[rev-vdW-DF2 with spin-orbit coupling] 4L MoS2 (AbA/BcB/AbA/BcB), stacking order: bottom → top, anions: uppercase, doping: symmetric dual gate, carrier temperature: 300 K, geometry: fixed (remark: not checked against measurements): share of the carriers on layer 1 from the bottom with 3×10¹³ holes per cm² = 0.16, share of the carriers on layer 2 from the bottom with 3×10¹³ holes per cm² = 0.36, share of the carriers on layer 3 from the bottom with 3×10¹³ holes per cm² = 0.32, share of the carriers on layer 4 from the bottom with 3×10¹³ holes per cm² = 0.17, share of the carriers on layer 1 from the bottom with 1×10¹³ holes per cm² = 0.12, share of the carriers on layer 2 from the bottom with 1×10¹³ holes per cm² = 0.41
[r²SCAN+rVV10] 3-layer stack of H-MoTe2 in AbA BcB AbA stacking, stacking order: bottom → top, anions: uppercase, doping: symmetric dual gate, carrier temperature: 300 K, geometry: fixed (remark: not checked against measurements): share of the carriers on layer 1 from the bottom with 3×10¹³ holes per cm² = 0.30, share of the carriers on layer 2 from the bottom with 3×10¹³ holes per cm² = 0.40, share of the carriers on layer 3 from the bottom with 3×10¹³ holes per cm² = 0.30, share of the carriers on layer 1 from the bottom with 1×10¹³ holes per cm² = 0.22, share of the carriers on layer 2 from the bottom with 1×10¹³ holes per cm² = 0.56, share of the carriers on layer 3 from the bottom with 1×10¹³ holes per cm² = 0.22
[rev-vdW-DF2] a 3-layer stack of InSe in AbbA CaaC AbbA stacking, sites lettered from the bottom, anions in capitals, doped by two symmetric gates, carriers at 300 K, atoms held fixed (remark: not checked against measurements): share of the carriers on layer 1 from the bottom with 3×10¹³ holes per cm² = 0.29, share of the carriers on layer 2 from the bottom with 3×10¹³ holes per cm² = 0.43, share of the carriers on layer 3 from the bottom with 3×10¹³ holes per cm² = 0.29, share of the carriers on layer 1 from the bottom with 1×10¹³ holes per cm² = 0.27, share of the carriers on layer 2 from the bottom with 1×10¹³ holes per cm² = 0.46, share of the carriers on layer 3 from the bottom with 1×10¹³ holes per cm² = 0.27
[r²SCAN+rVV10] a 4-layer stack of MoSe2 in AbA BcB CaC AbA stacking, sites lettered from the bottom, anions in capitals, doped by two symmetric gates, carriers at 300 K, atoms held fixed (remark: not checked against measurements): share of the carriers on layer 1 from the bottom with 3×10¹³ holes per cm² = 0.14, share of the carriers on layer 2 from the bottom with 3×10¹³ holes per cm² = 0.27, share of the carriers on layer 3 from the bottom with 3×10¹³ holes per cm² = 0.35, share of the carriers on layer 4 from the bottom with 3×10¹³ holes per cm² = 0.24, share of the carriers on layer 1 from the bottom with 1×10¹³ holes per cm² = 0.06, share of the carriers on layer 2 from the bottom with 1×10¹³ holes per cm² = 0.28